Relaxed structures from a DFT study of interstitial Ti in Ge4Se3S (P-1)

They can include metastable forms and reference structures, such as a clean host or a free molecule. Learned potentials proposed many of the starting structures, and made any amorphous part.

A periodic cell (Ge32S8Se24Ti, charge +3, atomic moments summing to 0.8 μB), relaxed in r2SCAN+rVV10 with forces of up to 0.13 eV/Å left:
65
Lattice="-11.7588 0.0165 -0.0215 3.5389 -2.9523 -10.8487 -3.7098 -11.5476 0.0072" pbc="T T T"
Ge -4.59 -4.777 -9.867
Ge -11.841 -13.391 -9.603
Ge -5.918 -13.46 -9.506
Ge -3.459 -10.618 -9.507
Ge -1.038 -7.703 -9.547
Ge -6.901 -7.608 -9.471
Ge -9.317 -10.566 -9.44
Ge 1.423 -4.787 -9.438
Se -2.566 -13.807 -9.259
Se -3.553 -8.076 -9.315
Se -1.09 -5.155 -9.277
Se -8.447 -13.913 -9.174
Se -5.992 -10.925 -9.247
Se -0.09 -10.885 -9.237
Se -9.413 -8.016 -9.217
Se -6.941 -5.056 -9.093
S -3.93 -5.253 -7.288
Ti -5.711 -3.654 -7.164
S -3.029 -10.921 -7.119
S -8.813 -10.753 -6.971
Se -6.465 -7.966 -7.012
Se -0.666 -8.001 -7.036
S -10.112 -5.153 -6.994
Se -1.793 -2.231 -7.039
Se -7.756 -2.107 -6.97
Ge -2.993 -13.327 -6.763
Ge -0.657 -10.538 -6.758
Ge -3.951 -7.672 -6.815
Ge -1.576 -4.754 -6.777
Ge -6.378 -10.49 -6.743
Ge -9.932 -7.595 -6.714
Ge -8.892 -12.834 -5.999
Ge -8.072 -4.658 -5.98
Ge -12.763 -12.66 -4.343
Ge -4.354 -9.749 -4.155
Ge -10.266 -9.576 -4.16
Ge -2.03 -6.993 -4.166
Ge -5.289 -4.082 -4.218
Ge 0.299 -4.034 -4.171
Ge -7.85 -6.917 -4.13
Ge -3.077 -1.214 -4.124
S -8.998 -3.577 -3.959
Se -4.33 -12.314 -3.88
Se -10.237 -12.186 -3.919
Se -11.277 -6.536 -3.853
Se -5.34 -6.547 -3.866
S -1.972 -9.404 -3.814
S -7.864 -9.285 -3.832
S -2.991 -3.604 -3.825
Se -5.933 -3.595 -1.824
Se -9.424 -0.722 -1.782
Se -10.779 -9.361 -1.657
Se -4.885 -9.378 -1.654
Se -8.331 -6.454 -1.68
Se -11.786 -3.615 -1.682
Se -3.543 -0.676 -1.701
Se -2.42 -6.514 -1.641
Ge -13.296 -9.733 -1.469
Ge -8.426 -3.961 -1.499
Ge -7.407 -9.662 -1.437
Ge -2.538 -4.001 -1.371
Ge -5.994 -1.102 -1.382
Ge -0.146 -1.107 -1.363
Ge -4.914 -6.855 -1.297
Ge -10.867 -6.828 -1.339

A periodic cell (Ge32S8Se24Ti, charge +3, atomic moments summing to 0.8 μB), relaxed in r2SCAN+rVV10 with forces of up to 0.14 eV/Å left:
65
Lattice="-11.7588 0.0165 -0.0215 3.5389 -2.9523 -10.8487 -3.7098 -11.5476 0.0072" pbc="T T T"
Ge -11.815 -13.367 -9.558
Ge -5.985 -13.379 -9.632
Ge -9.391 -10.497 -9.497
Ge -6.968 -7.69 -9.501
Ge -1.083 -7.593 -9.477
Ge -3.418 -10.547 -9.407
Ge -4.575 -4.784 -9.397
Ge 1.329 -4.756 -9.365
Se -8.441 -13.81 -9.24
Se -2.547 -13.762 -9.188
Se -5.989 -10.892 -9.165
Se -0.133 -10.866 -9.185
Se -9.466 -7.98 -9.191
Se -3.581 -8.007 -9.189
Se -7.052 -5.149 -9.146
Se -1.186 -5.076 -9.053
S -8.941 -10.884 -7.068
S -3.001 -10.871 -7.036
Se -6.521 -8.071 -6.951
Se -0.655 -7.933 -6.974
S -9.918 -5.095 -6.986
Se -7.649 -2.169 -7.011
Se -1.689 -2.217 -6.999
S -4.068 -5.198 -6.92
Ge -8.873 -13.287 -6.785
Ge -6.628 -10.522 -6.801
Ge -2.844 -13.274 -6.698
Ge -0.614 -10.473 -6.671
Ge -3.963 -7.723 -6.671
Ge -9.899 -7.529 -6.672
Ge -7.582 -4.67 -6.719
Ge -1.638 -4.769 -6.53
Ge -6.337 -12.487 -5.029
Ge -5.323 -4.485 -4.915
Ge -9.064 -1.163 -4.151
Ge -10.253 -9.654 -4.062
Ge -4.269 -9.636 -4.119
Ge -7.964 -6.94 -4.096
Ge -11.323 -3.936 -4.093
Ge -2.006 -6.92 -4.05
Se -4.174 -12.178 -3.907
S -2.888 -3.792 -3.875
S -7.88 -9.352 -3.788
Se -5.429 -6.658 -3.841
Se -11.266 -6.467 -3.788
S -8.92 -3.549 -3.814
Se -10.28 -12.197 -3.651
S -1.913 -9.319 -3.744
Ti -4.558 -2.233 -3.513
Se -4.907 -9.354 -1.622
Se -10.765 -9.304 -1.562
Se -8.323 -6.412 -1.604
Se -11.814 -3.541 -1.6
Se -5.887 -3.491 -1.643
Se -9.518 -0.661 -1.637
Se -3.635 -0.738 -1.606
Se -2.443 -6.505 -1.546
Ge -8.445 -3.864 -1.469
Ge -13.302 -9.667 -1.386
Ge -7.429 -9.712 -1.445
Ge -10.828 -6.762 -1.28
Ge -2.556 -3.98 -1.338
Ge -0.255 -1.038 -1.323
Ge -4.942 -6.822 -1.233
Ge -6.05 -1.07 -1.016

A periodic cell (Ge32S8Se24Ti, charge +4), relaxed in HSE06 with forces of up to 0.13 eV/Å left:
65
Lattice="-11.7588 0.0165 -0.0215 3.5389 -2.9523 -10.8487 -3.7098 -11.5476 0.0072" pbc="T T T"
Ge 0.988 -4.524 -10.39
Ge -6 -13.361 -9.6
Ge -11.87 -13.456 -9.471
Ge -9.374 -10.515 -9.51
Ge -6.942 -7.646 -9.501
Ge -3.41 -10.647 -9.361
Ge -1.006 -7.575 -9.425
Ge -4.46 -4.804 -9.363
Se -8.459 -13.816 -9.251
Se -9.455 -7.977 -9.262
Se -5.969 -10.862 -9.227
Se -0.13 -10.916 -9.212
Se -3.508 -8.079 -9.174
Se -6.989 -5.119 -9.198
Se -2.65 -13.93 -9.059
Se -1.067 -5.005 -9.027
S -8.943 -10.881 -7.137
Ti 0.13 -3.738 -7.076
Se -6.555 -8.022 -7
Se -0.607 -7.952 -6.969
S -9.843 -5.196 -7.043
Se -7.671 -2.198 -7.005
Se -1.814 -2.179 -6.959
S -2.868 -10.823 -6.89
S -4.19 -5.255 -6.899
Ge -8.892 -13.265 -6.809
Ge -6.58 -10.53 -6.782
Ge -9.861 -7.633 -6.752
Ge -12.226 -10.457 -6.734
Ge -4.046 -7.69 -6.699
Ge -7.473 -4.719 -6.703
Ge -2.828 -12.889 -5.873
Ge -2.152 -4.86 -5.891
Ge -3.021 -1.285 -4.745
Ge -11.108 -4.12 -4.244
Ge -5.561 -4.067 -4.176
Ge -10.247 -9.72 -4.108
Ge -4.412 -9.548 -4.136
Ge -7.9 -6.998 -4.134
Ge -8.919 -1.257 -4.067
Se -4.317 -12.179 -3.959
Ge -1.93 -6.912 -4.035
S -3.077 -3.668 -4.002
Se -10.228 -12.306 -3.872
S -7.872 -9.395 -3.766
S -2.003 -9.239 -3.804
Se -11.196 -6.556 -3.817
Se -5.384 -6.57 -3.798
S -8.841 -3.606 -3.792
Se -11.802 -3.603 -1.893
Se -3.633 -0.687 -1.783
Se -5.879 -3.647 -1.661
Se -9.455 -0.645 -1.716
Se -10.781 -9.378 -1.599
Se -4.91 -9.404 -1.624
Se -8.303 -6.514 -1.612
Se -2.469 -6.465 -1.638
Ge -2.537 -3.962 -1.542
Ge -0.149 -1.122 -1.459
Ge -7.439 -9.709 -1.41
Ge -13.31 -9.623 -1.419
Ge -5.009 -6.87 -1.286
Ge -8.38 -4.014 -1.323
Ge -6.083 -1.128 -1.346
Ge -10.79 -6.844 -1.228

A periodic cell (Ge32S8Se24Ti, charge +3, net moment 1 μB), relaxed in HSE06:
65
Lattice="-11.7588 0.0165 -0.0215 3.5389 -2.9523 -10.8487 -3.7098 -11.5476 0.0072" pbc="T T T"
Ge -4.87 -4.515 -10.427
Ge -11.853 -13.395 -9.575
Ge -5.949 -13.455 -9.506
Ge -3.464 -10.541 -9.53
Ge -1.036 -7.679 -9.518
Ge -6.856 -7.57 -9.473
Ge -9.27 -10.607 -9.381
Ge 1.387 -4.797 -9.421
Se -2.574 -13.811 -9.262
Se -3.542 -8.013 -9.266
Se -8.474 -13.877 -9.17
Se -5.983 -10.902 -9.247
Se -0.062 -10.895 -9.217
Se -9.366 -8.044 -9.205
Se -1.123 -5.15 -9.236
Se -6.943 -5.015 -9.114
S -3.039 -10.903 -7.153
Ti -5.646 -3.707 -7.161
S -3.887 -5.26 -7.055
Se -0.646 -8.014 -7.011
Se -6.447 -7.928 -7.009
S -10.11 -5.188 -6.984
Se -7.756 -2.163 -6.965
Se -1.802 -2.214 -7.028
S -8.736 -10.779 -6.904
Ge -3.022 -13.288 -6.812
Ge -0.678 -10.531 -6.783
Ge -6.326 -10.442 -6.748
Ge -9.895 -7.617 -6.725
Ge -3.934 -7.648 -6.75
Ge -1.572 -4.747 -6.724
Ge -8.057 -4.624 -6.089
Ge -8.691 -12.86 -5.912
Ge -12.633 -12.802 -4.687
Ge -5.21 -4.139 -4.254
Ge -10.232 -9.567 -4.17
Ge 0.328 -4.067 -4.19
Ge -4.365 -9.713 -4.115
Ge -2.009 -6.995 -4.143
Ge -7.831 -6.931 -4.134
Ge -3.011 -1.263 -4.072
Se -10.186 -12.189 -3.973
S -8.956 -3.646 -4.03
Se -4.318 -12.305 -3.884
S -1.985 -9.392 -3.78
S -7.837 -9.288 -3.813
Se -11.252 -6.554 -3.837
Se -5.302 -6.575 -3.834
S -2.935 -3.619 -3.795
Se -5.896 -3.621 -1.884
Se -9.493 -0.672 -1.826
Se -10.769 -9.395 -1.668
Se -8.313 -6.485 -1.666
Se -11.737 -3.626 -1.69
Se -3.549 -0.68 -1.711
Se -4.881 -9.38 -1.61
Se -2.403 -6.508 -1.624
Ge -8.386 -3.99 -1.567
Ge -5.995 -1.131 -1.459
Ge -13.298 -9.686 -1.446
Ge -7.406 -9.652 -1.424
Ge -0.188 -1.129 -1.353
Ge -10.841 -6.859 -1.325
Ge -4.898 -6.847 -1.267
Ge -2.483 -4.007 -1.339

A periodic cell (Ge32S8Se24Ti, charge +2, net moment 2 μB), relaxed in HSE06 with forces of up to 0.12 eV/Å left:
65
Lattice="-11.7588 0.0165 -0.0215 3.5389 -2.9523 -10.8487 -3.7098 -11.5476 0.0072" pbc="T T T"
Ge -4.86 -4.513 -10.463
Ge -11.854 -13.399 -9.579
Ge -5.945 -13.446 -9.53
Ge -3.457 -10.542 -9.511
Ge -1.049 -7.676 -9.519
Ge -6.864 -7.564 -9.501
Ge 1.364 -4.797 -9.456
Ge -9.274 -10.601 -9.405
Se -8.454 -13.846 -9.295
Se -2.577 -13.813 -9.271
Se -5.976 -10.893 -9.247
Se -0.061 -10.894 -9.222
Se -9.373 -8.045 -9.212
Se -3.545 -8.023 -9.231
Se -1.135 -5.149 -9.227
Se -6.968 -5.022 -9.223
Ti -5.645 -3.691 -7.271
S -3.022 -10.927 -7.135
Se -0.643 -8.015 -7.013
Se -6.459 -7.913 -7.02
S -3.879 -5.269 -7.024
S -10.095 -5.181 -7.022
Se -1.822 -2.213 -7.039
Se -7.789 -2.146 -6.97
S -8.759 -10.787 -6.933
Ge -3.026 -13.315 -6.801
Ge -0.66 -10.541 -6.776
Ge -6.347 -10.431 -6.753
Ge -9.892 -7.601 -6.732
Ge -3.941 -7.634 -6.717
Ge -1.587 -4.746 -6.709
Ge -8.021 -4.605 -6.161
Ge -8.746 -12.9 -6.003
Ge -8.904 -1.272 -4.616
Ge -10.209 -9.625 -4.173
Ge 0.371 -4.047 -4.179
Ge -4.362 -9.713 -4.103
Ge -2.012 -6.967 -4.141
Ge -7.83 -6.948 -4.129
Ge -5.292 -4.077 -4.146
Ge -3.029 -1.245 -4.086
S -8.915 -3.659 -3.996
Se -4.313 -12.303 -3.879
Se -10.159 -12.242 -3.947
S -1.983 -9.368 -3.782
S -7.824 -9.322 -3.8
Se -5.314 -6.569 -3.812
Se -11.248 -6.542 -3.848
S -2.957 -3.602 -3.779
Se -9.476 -0.668 -1.856
Se -10.758 -9.397 -1.682
Se -11.749 -3.62 -1.684
Se -5.897 -3.63 -1.694
Se -3.525 -0.691 -1.684
Se -4.868 -9.393 -1.59
Se -8.306 -6.497 -1.649
Se -2.412 -6.497 -1.624
Ge -13.282 -9.683 -1.453
Ge -8.389 -3.995 -1.512
Ge -7.394 -9.675 -1.407
Ge -2.497 -3.984 -1.361
Ge -5.975 -1.139 -1.385
Ge -0.176 -1.12 -1.358
Ge -10.827 -6.859 -1.341
Ge -4.907 -6.857 -1.275

A periodic cell (Ge32S8Se24Ti, charge +1, net moment 1 μB), relaxed in HSE06:
65
Lattice="-11.7588 0.0165 -0.0215 3.5389 -2.9523 -10.8487 -3.7098 -11.5476 0.0072" pbc="T T T"
Ge -4.939 -4.471 -10.393
Ge -1.119 -7.615 -9.559
Ge -6.027 -13.461 -9.517
Ge -11.79 -13.291 -9.498
Ge -3.506 -10.489 -9.544
Ge -6.938 -7.508 -9.475
Ge -9.305 -10.57 -9.384
Ge 1.436 -4.791 -9.358
Se -6.026 -10.876 -9.282
Se -0.104 -10.778 -9.255
Se -3.622 -7.976 -9.258
Se -2.516 -13.794 -9.234
Se -9.439 -8.013 -9.239
Se -1.126 -5.093 -9.213
Se -8.526 -13.877 -9.107
Se -7.033 -4.965 -9.089
S -3.064 -10.873 -7.176
Se -0.75 -7.932 -7.059
S -3.96 -5.23 -7.072
Se -6.531 -7.91 -7.016
S -10.044 -5.172 -6.955
Ti -5.857 -3.779 -7.024
Se -1.816 -2.169 -7.049
Se -7.654 -1.921 -6.968
S -8.736 -10.818 -6.907
Ge -3.046 -13.251 -6.823
Ge -0.702 -10.452 -6.81
Ge -6.347 -10.437 -6.789
Ge -10.001 -7.567 -6.772
Ge -4.003 -7.596 -6.704
Ge -1.65 -4.709 -6.716
Ge -8.736 -12.926 -5.86
Ge -7.98 -4.981 -5.77
Ge -12.667 -12.8 -4.866
Ge -5.205 -4.219 -4.268
Ge -9.751 -9.527 -4.225
Ge -8.103 -7.037 -4.222
Ge 0.255 -4.034 -4.237
Ge -4.325 -9.677 -4.095
Ge -2.084 -6.972 -4.132
S -9.003 -3.578 -4.082
Ge -6.908 -12.282 -3.984
Se -10.233 -12.181 -3.958
Se -4.422 -12.235 -3.893
Se -5.512 -6.66 -3.851
Se -11.336 -6.502 -3.851
S -3.002 -3.717 -3.862
S -7.378 -9.934 -3.802
S -1.927 -9.375 -3.806
Se -5.989 -3.65 -1.913
Se -10.609 -9.338 -1.752
Se -8.432 -6.344 -1.777
Se -9.526 -0.639 -1.797
Ge -8.51 -3.862 -1.653
Se -11.837 -3.593 -1.75
Se -4.751 -9.436 -1.565
Se -2.486 -6.555 -1.641
Ge -13.175 -9.655 -1.497
Ge -2.618 -4.015 -1.511
Ge -6.041 -1.176 -1.47
Se -3.534 -0.879 -1.537
Ge -7.272 -9.843 -1.391
Ge -0.237 -1.085 -1.387
Ge -4.973 -6.902 -1.312
Ge -10.874 -6.841 -1.348

A periodic cell (Ge32S8Se24Ti, net moment 2 μB), relaxed in HSE06:
65
Lattice="-11.7588 0.0165 -0.0215 3.5389 -2.9523 -10.8487 -3.7098 -11.5476 0.0072" pbc="T T T"
Ge -4.902 -4.467 -10.435
Ge -6.008 -13.467 -9.532
Ge -11.759 -13.276 -9.487
Ge -3.492 -10.487 -9.521
Ge -1.121 -7.604 -9.547
Ge -6.946 -7.533 -9.535
Ge -9.322 -10.527 -9.438
Ge 1.418 -4.779 -9.352
Se -6.011 -10.876 -9.297
Se -0.116 -10.768 -9.257
Se -9.453 -7.975 -9.272
Se -7.06 -5.005 -9.282
Se -8.496 -13.867 -9.165
Se -2.491 -13.785 -9.22
Se -3.618 -7.976 -9.229
Se -1.139 -5.088 -9.189
S -3.046 -10.866 -7.149
Ti -6.021 -3.882 -7.126
Se -1.807 -2.169 -7.052
S -8.788 -10.773 -7.01
Se -6.553 -7.871 -7.047
Se -0.746 -7.947 -7.048
S -3.965 -5.223 -7.029
Se -7.642 -1.922 -6.965
S -10.076 -5.184 -6.942
Ge -3.03 -13.246 -6.794
Ge -0.677 -10.458 -6.804
Ge -6.409 -10.411 -6.816
Ge -9.992 -7.574 -6.789
Ge -4.022 -7.566 -6.675
Ge -1.669 -4.708 -6.687
Ge -8.75 -12.949 -5.995
Ge -8.018 -5.005 -5.736
Ge -12.608 -12.779 -4.777
Ge -9.746 -9.58 -4.22
Ge -8.146 -7.056 -4.194
Ge -5.227 -4.156 -4.24
Ge 0.247 -4.013 -4.215
Ge -4.332 -9.677 -4.095
Ge -2.087 -6.956 -4.122
Ge -6.905 -12.381 -3.969
S -9.008 -3.574 -4.041
Se -10.173 -12.241 -3.946
Se -4.392 -12.224 -3.871
Se -5.539 -6.635 -3.854
S -7.384 -9.976 -3.816
S -1.933 -9.359 -3.8
Se -11.34 -6.492 -3.841
S -2.97 -3.737 -3.827
Se -10.598 -9.337 -1.757
Se -8.435 -6.348 -1.757
Se -5.979 -3.635 -1.817
Se -9.48 -0.637 -1.839
Se -11.826 -3.587 -1.728
Se -4.755 -9.428 -1.569
Se -2.494 -6.554 -1.631
Ge -8.494 -3.863 -1.607
Ge -13.155 -9.657 -1.492
Ge -2.608 -4.008 -1.488
Se -3.491 -0.881 -1.481
Ge -7.269 -9.856 -1.417
Ge -6.008 -1.168 -1.415
Ge -0.202 -1.072 -1.379
Ge -4.99 -6.898 -1.334
Ge -10.874 -6.839 -1.342

A periodic cell (Ge32S8Se24Ti, charge -1, net moment 1 μB), relaxed in HSE06 with forces of up to 0.11 eV/Å left:
65
Lattice="-11.7588 0.0165 -0.0215 3.5389 -2.9523 -10.8487 -3.7098 -11.5476 0.0072" pbc="T T T"
Ge -5.879 -13.423 -9.542
Ge -11.724 -13.329 -9.455
Ge -1.155 -7.675 -9.513
Ge -7.026 -7.422 -9.515
Ge -3.439 -10.554 -9.363
Ge -9.329 -10.295 -9.404
Ge -4.632 -4.702 -9.351
Ge 1.211 -4.714 -9.412
Se -8.371 -13.708 -9.275
Se -1.33 -5.136 -9.254
Se -2.511 -13.691 -9.246
Se -0.066 -10.777 -9.202
Se -3.654 -8.019 -9.191
Se -9.514 -7.764 -9.158
Se -7.129 -4.909 -9.112
Se -5.928 -10.984 -9.036
S -2.917 -10.898 -7.027
S -8.886 -10.702 -7.035
Se -0.738 -7.945 -6.999
Se -6.6 -7.647 -6.992
S -4.098 -5.078 -7.012
S 1.177 -4.869 -6.998
Se -1.565 -2.394 -7.04
Se -7.619 -2.067 -6.989
Ge -8.902 -13.07 -6.867
Ge -2.746 -13.291 -6.733
Ge -12.289 -10.481 -6.734
Ge -4.085 -7.491 -6.695
Ge -7.611 -5.367 -6.651
Ge -1.249 -4.953 -6.691
Ge -6.479 -10.529 -6.555
Ge -10.009 -7.166 -6.648
Ge -5.636 -4.412 -5.299
Ge -6.537 -12.741 -5.225
Ge -4.277 -9.715 -4.17
Ge -8.955 -1.213 -4.168
Ge -10.203 -9.762 -4.108
Ge -7.897 -7.043 -4.055
Se -4.278 -12.246 -3.967
Ge -2.074 -6.91 -4.031
Ge -11.348 -3.901 -4.016
Se -5.429 -6.57 -3.891
S -7.829 -9.454 -3.778
S -1.916 -9.357 -3.765
Se -11.307 -6.457 -3.792
S -8.912 -3.591 -3.784
S -2.692 -3.98 -3.685
Se -10.175 -12.29 -3.649
Ti -4.448 -2.534 -3.596
Se -4.892 -9.383 -1.667
Se -9.488 -0.691 -1.674
Se -10.748 -9.343 -1.623
Se -8.325 -6.472 -1.593
Se -5.891 -3.592 -1.639
Se -3.584 -0.866 -1.635
Se -2.431 -6.611 -1.495
Se -11.743 -3.558 -1.532
Ge -7.381 -9.857 -1.433
Ge -13.288 -9.71 -1.438
Ge -8.424 -3.901 -1.447
Ge -0.248 -1.036 -1.439
Ge -10.827 -6.826 -1.313
Ge -4.951 -6.833 -1.334
Ge -2.515 -4.06 -1.322
Ge -5.981 -1.174 -0.988

A periodic cell (Ge32S8Se24Ti, charge -2, net moment 2 μB), relaxed in HSE06:
65
Lattice="-11.7588 0.0165 -0.0215 3.5389 -2.9523 -10.8487 -3.7098 -11.5476 0.0072" pbc="T T T"
Ge -5.886 -13.491 -9.491
Ge -11.678 -13.342 -9.462
Ge -1.112 -7.71 -9.515
Ge -7.013 -7.444 -9.546
Ge -3.413 -10.605 -9.403
Ge 1.234 -4.742 -9.416
Se -2.464 -13.721 -9.258
Ge -9.268 -10.364 -9.317
Se -1.308 -5.167 -9.276
Ge -4.62 -4.719 -9.336
Se -0.02 -10.797 -9.171
Se -3.628 -8.069 -9.233
Se -9.483 -7.823 -9.129
Se -7.132 -4.934 -9.133
Se -8.349 -13.751 -8.975
Se -5.893 -11.035 -9.043
S -2.919 -10.93 -7.051
Se -0.729 -7.946 -7.016
Se -6.588 -7.7 -7.024
S -4.069 -5.223 -7.033
S 1.187 -4.881 -7.017
Se -1.486 -2.418 -7.038
Se -7.671 -2.094 -6.98
S -8.798 -10.765 -6.948
Ge -2.691 -13.324 -6.74
Ge -12.311 -10.455 -6.712
Ge -4.057 -7.627 -6.738
Ge -7.585 -5.458 -6.689
Ge -1.242 -4.977 -6.708
Ge -9.027 -13.101 -6.588
Ge -6.34 -10.553 -6.56
Ge -9.923 -7.14 -6.634
Ge -5.621 -4.501 -5.363
Ge -6.353 -12.702 -5.184
Ge -10.239 -9.692 -4.088
Ge -4.248 -9.69 -4.129
Ge -9.052 -1.134 -4.117
Ge -7.905 -7.03 -4.034
Ge -2.178 -6.666 -4.005
Ge 0.318 -3.854 -3.96
Ti -4.596 -2.422 -4.01
Se -4.205 -12.246 -3.937
Se -5.433 -6.602 -3.892
S -1.93 -9.316 -3.757
Se -11.375 -6.382 -3.799
S -8.969 -3.513 -3.781
Se -10.278 -12.197 -3.659
S -7.852 -9.419 -3.744
S -2.692 -4.023 -3.716
Se -5.886 -3.536 -1.815
Se -3.61 -0.844 -1.765
Se -4.898 -9.389 -1.635
Se -10.799 -9.276 -1.605
Se -8.352 -6.439 -1.603
Se -9.508 -0.664 -1.613
Ge -13.345 -9.651 -1.465
Se -2.447 -6.591 -1.46
Ge -8.395 -3.841 -1.487
Se -11.774 -3.545 -1.493
Ge -7.4 -9.886 -1.413
Ge -2.588 -4.006 -1.421
Ge -0.265 -1.04 -1.376
Ge -10.867 -6.756 -1.328
Ge -4.955 -6.836 -1.32
Ge -5.985 -1.157 -1.072

A periodic cell (Ge32S8Se24Ti, net moment 4 μB), relaxed in HSE06:
65
Lattice="-11.7588 0.0165 -0.0215 3.5389 -2.9523 -10.8487 -3.7098 -11.5476 0.0072" pbc="T T T"
Ge -4.891 -4.487 -10.455
Ge -5.999 -13.455 -9.525
Ge -11.895 -13.311 -9.523
Ge -9.327 -10.575 -9.455
Ge -3.499 -10.507 -9.51
Ge -1.097 -7.61 -9.512
Ge -6.92 -7.531 -9.526
Ge 1.36 -4.765 -9.418
Se -8.507 -13.833 -9.276
Se -2.624 -13.781 -9.272
Se -6.013 -10.884 -9.265
Se -0.126 -10.799 -9.27
Se -7.041 -5.005 -9.276
Se -9.421 -8.01 -9.243
Se -3.593 -7.981 -9.22
Se -1.168 -5.094 -9.167
Ti -5.846 -3.681 -7.249
S -3.053 -10.895 -7.141
S -8.817 -10.837 -7.024
Se -0.694 -7.971 -7.015
Se -6.525 -7.895 -7.027
S -10.012 -5.19 -6.99
S -3.984 -5.212 -6.973
Se -1.878 -2.171 -7.027
Se -7.815 -2.007 -7.005
Ge -3.05 -13.292 -6.809
Ge -0.675 -10.515 -6.804
Ge -6.447 -10.439 -6.767
Ge -9.936 -7.593 -6.751
Ge -4.004 -7.584 -6.694
Ge -1.679 -4.705 -6.667
Ge -8.697 -12.963 -6.009
Ge -7.937 -4.862 -5.923
Ge -12.661 -12.798 -4.784
Ge -10.151 -9.739 -4.198
Ge -7.852 -7.026 -4.212
Ge -5.268 -4.05 -4.166
Ge 0.359 -4.023 -4.21
Ge -4.365 -9.736 -4.118
Ge -2.036 -6.952 -4.147
Se -10.185 -12.306 -3.965
S -8.925 -3.613 -4.032
Ge -3.048 -1.111 -4.045
Se -4.215 -12.279 -3.866
Se -11.275 -6.518 -3.868
S -7.773 -9.57 -3.825
S -1.998 -9.341 -3.776
Se -5.347 -6.57 -3.845
S -2.942 -3.563 -3.791
Se -9.467 -0.653 -1.83
Se -10.75 -9.394 -1.702
Se -8.347 -6.469 -1.725
Se -11.751 -3.601 -1.706
Se -5.913 -3.629 -1.686
Se -4.887 -9.396 -1.616
Se -2.47 -6.477 -1.644
Ge -8.405 -3.967 -1.543
Se -3.542 -0.751 -1.531
Ge -13.279 -9.677 -1.437
Ge -7.419 -9.742 -1.44
Ge -10.845 -6.862 -1.365
Ge -2.512 -3.949 -1.407
Ge -6.005 -1.131 -1.379
Ge -0.161 -1.09 -1.356
Ge -4.969 -6.863 -1.309

A periodic cell (Ge32S8Se24Ti, charge -2), relaxed in HSE06:
65
Lattice="-11.7588 0.0165 -0.0215 3.5389 -2.9523 -10.8487 -3.7098 -11.5476 0.0072" pbc="T T T"
Ge -11.716 -13.367 -9.476
Ge -5.912 -13.443 -9.506
Ge -1.146 -7.7 -9.526
Ge -7.002 -7.412 -9.511
Ge -3.445 -10.6 -9.373
Ge 1.219 -4.738 -9.406
Se -2.497 -13.719 -9.28
Ge -9.286 -10.324 -9.348
Se -1.33 -5.154 -9.251
Ge -4.6 -4.699 -9.347
Se -8.37 -13.731 -9.199
Se -0.033 -10.808 -9.208
Se -3.644 -8.057 -9.2
Se -9.497 -7.777 -9.186
Se -7.105 -4.895 -9.138
Se -5.935 -10.988 -9.022
S -2.892 -10.942 -7.035
S -8.923 -10.637 -6.964
Se -0.726 -7.971 -7.015
Se -6.618 -7.585 -6.989
S -4.074 -5.087 -6.996
S 1.169 -4.91 -7.007
Se -1.553 -2.374 -7.018
Se -7.738 -2.122 -6.989
Ge -2.695 -13.351 -6.742
Ge -9.016 -13.063 -6.71
Ge -12.284 -10.505 -6.748
Ge -4.103 -7.498 -6.702
Ge -10.015 -7.214 -6.68
Ge -7.59 -5.242 -6.645
Ge -1.297 -4.912 -6.646
Ge -6.508 -10.496 -6.517
Ge -5.595 -4.375 -5.239
Ge -6.525 -12.68 -5.143
Ge -10.187 -9.752 -4.179
Ge -8.968 -1.208 -4.182
Ge -4.289 -9.687 -4.146
Ge -7.903 -7.045 -4.079
Se -4.272 -12.218 -3.962
Ge -2.074 -6.884 -4.029
Ge 0.399 -3.904 -4.012
Se -5.428 -6.575 -3.911
Se -10.18 -12.273 -3.8
S -7.811 -9.464 -3.796
S -1.928 -9.343 -3.759
Se -11.313 -6.436 -3.786
S -8.919 -3.589 -3.783
S -2.72 -3.965 -3.725
Ti -4.458 -2.471 -3.696
Se -10.735 -9.359 -1.656
Se -5.842 -3.581 -1.733
Se -9.469 -0.68 -1.681
Se -4.911 -9.373 -1.648
Se -8.314 -6.488 -1.602
Se -11.781 -3.544 -1.554
Se -3.596 -0.903 -1.642
Se -2.449 -6.592 -1.504
Ge -8.375 -3.903 -1.457
Ge -7.397 -9.882 -1.432
Ge -13.264 -9.7 -1.432
Ge -4.965 -6.809 -1.356
Ge -2.57 -4.023 -1.362
Ge -0.24 -1.031 -1.425
Ge -10.812 -6.849 -1.299
Ge -5.912 -1.247 -0.833
